- ordered Mg0.6Zn0.3Cd0.1 (Cm, #8): DFT (LDA) (remark: doubtful: it includes the strain energy of another functional's geometry) energy of mixing from Mg3Zn2 and Mg3Cd2 in the Immm structure 7.876 meV/atom